Within r²SCAN+rVV10, the reaction Li* + F* + 2 N2H4(g) → Li vacancy + LiF(N2H4)2(g) at a top Li atom (originally bonded to 5 F) on (100) facet of LiF (simulation cell with a 1.18 nm² cross-section parallel to the surface) (remark: not checked against measurements) is found to have an overall reaction energy per atom removed of 2.18 eV.

Within HISS, a •N≡Ga3 dangling bond with an added F, near the interface of SiO2 on polar-face GaN (N-face GaN(000-1)/SiO2, interface no. 2, 1.0 Å on the GaN side) (remark: one site in one model; the site was built around H, so may be tight; a lower structure may be missing; the passivant doesn't stay bonded at the defect; the defect moves or rebonds away from this site; not checked against measurements) is found to have a passivation energy referenced to molecular F2 (negative = exothermic, EF at mid-gap of GaN) of -1.32 eV and a passivation reaction energy (negative if exothermic) from HF, releasing 1/2 H2, Fermi level at mid-gap of GaN of 1.72 eV.

Within ωB97X-D3(BJ), the reactant complex of the gas-phase ligand exchange Hf(C2H5)Cl3 + Zn(C2H5)2 → Hf(C2H5)2Cl2 + Zn(C2H5)Cl (singlet) is found to have a zinc–chlorine distance for the bond that the reaction forms of 2.79 Å and a Mayer bond order of the Zn–Cl bond formed in the reaction of 0.16.

Within DD-r²SCAN, Cd on Ga's site next to interstitial Li in wurtzite GaN [P63mc] (in its lowest form at each charge) (remark: not checked against measurements) is found to have a lowest eigenvalue of the elastic dipole tensor in charge state +1, with the Fermi level at the VBM (positive for lattice expansion) of 14.8 eV, a middle principal elastic dipole moment at charge +1, Fermi level at VBM (sign convention: positive expands the crystal) of 17.6 eV and a maximum principal elastic dipole, charge +1, EF − E_VBM = 0 (positive for expansion) of 17.9 eV.